DFT results

According to DFT (PBE), boron at the silicon position (B<sub>Si</sub>) (site 2 of 4) in triclinic SiO<sub>2</sub> (silicon(IV) oxide) (P1) (1 in 8) has a total spin moment m<sub>s</sub> of the cell of 1 Bohr magnetons and a largest on-site spin moment of 0.143 Bohr magnetons.
According to DFT (PBEsol), titanium at the aluminum position (Ti<sub>Al</sub>) in orthorhombic AlGaLi<sub>2</sub>O<sub>4</sub> (C222<sub>1</sub>) (12.5% Ti) (remark: doubtful) has a total spin moment m<sub>s</sub> of the cell of 0.909 Bohr magnetons.
At the mBJ level, a neutral magnesium vacancy defect (v<sub>Mg</sub>) (site 1 of 6) in monoclinic Mg<sub>6</sub>SbAs<sub>3</sub> (Cm) (30-atom cell) (remark: doubtful) shows a total spin moment m<sub>s</sub> of the cell of 0.274 Bohr magnetons and a largest on-site spin moment of 0.023 Bohr magnetons.
According to vdW-DF, N substituting for O (site 2 of 6) in Hf3ZrO8 (Pmm2) (3.12% N) has a total spin moment m<sub>s</sub> of the cell of 1 Bohr magnetons and a largest on-site spin moment of 0.608 Bohr magnetons.